SrPbWO6 (P312) by PBEsol => elastic constant C13 47.71 GPa, elastic constant C33 79.66 GPa, elastic constant C44 30.87 GPa, Poisson's ratio (Hill average) 0.334, longitudinal speed of sound in a polycrystal 4.204 km/s, transverse speed of sound in a polycrystal 2.101 km/s
Y2AlSi2 (Immm), (001) plane strained biaxially by -1% by PET-OMAD-S (machine-learned potential) => energy relative to the unstrained cell 2.253 meV/atom, mean in-plane stress, positive in tension -1.840 GPa
ordered Mg0.75Cd0.25S0.25Te0.75 (R3m) by HSE06 => volume 31.1 Å³ per atom
HfCu (Pmma) by HSE03+SOC => density of states within about 0.2 eV of the Fermi level 1.135 states/eV per atom, mean Fermi velocity 2.272 10⁵ m/s
ZnSnPAs (R3m) by r²SCAN => volume 24.0 Å³ per atom
InAl4SbAs4 (Imm2), +1.5% biaxial strain in the (001) plane, other dimensions held by TM => energy relative to the unstrained cell 5.138 meV/atom, mean in-plane stress, positive in tension 2.149 GPa
Cs2SrZnI2Br4 (I4/mmm) by LDA+U => hole mass (harmonic mean over directions) 1.120 m_e
SbNS2Cl6 (Immm), under an applied pressure of 1.5 GPa by PBEsol+D3 (remark: without LO-TO splitting) => highest zone-center phonon frequency 1519 cm⁻¹
Ag2CuIn (P4/mmm) by PBEsol => volume 16.4 Å³ per atom
Cs2Bi2O5 (P1) by r²SCAN => long-wavelength refractive index (mean over directions) 1.912
ordered Hf0.5Zr0.5Au4 (P4/m) by N12 => lowest optical phonon at the zone centre (negative if imaginary) 55.71 cm⁻¹
La2Ge2S (R-3m) by HSE06 => bulk modulus 71 GPa